1. 1.5 µm of Al3InP4, doped to 2e15 cm⁻³: VASP (mBJ) (remark: an upper limit) common logarithm of the tunnelling current at the onset of breakdown -20 A/cm²
2. C (4H polytype, thickness 10 µm, dopant density 1E+16 cm-3): VASP (PBE) (remark: an upper limit) common logarithm of the tunnelling current at the onset of breakdown -20 A/cm²
3. 7e15 cm-3 doped 2H-GaN of thickness 10 µm: Band-to-band tunnelling model with HSE06 gap and PBE momentum matrix elements common logarithm of the tunnelling current at the onset of breakdown -18.9 A/cm²
4. 20 µm, 2×10¹⁵ cm⁻³ doped 3C-BP drift region: Quantum ESPRESSO (PBE) (remark: an upper limit) common logarithm of the tunnelling current at the onset of breakdown -20 A/cm²
5. 1e15 cm⁻³ doped GeSi of thickness 1 µm: band-to-band tunnelling in the simulated diode, from HSE06-matched PBE bands (remark: an upper limit) common logarithm of the tunnelling current at the onset of breakdown -20 A/cm²
6. 20 µm film of 4H-polytype AlGaN2 doped to 2 × 10¹⁵ per cm³: Band-to-band tunnelling model with HSE06 gap and PBE momentum matrix elements common logarithm of the tunnelling current at the onset of breakdown -14.8 A/cm²